Simulation summary

r2SCAN meta-GGA predicts that N at the Σ5 (210)[001] symmetric tilt grain boundary in fcc Ir (most stable site, one solute atom per 0.83 nm²) has a nearest Ir neighbor distance of the N solute of 1.95 Å, an atoms-in-molecules (AIM) charge of the N solute atom of -0.92 e and a Voronoi polyhedral volume of the N solute atom of 11.4 Å^3.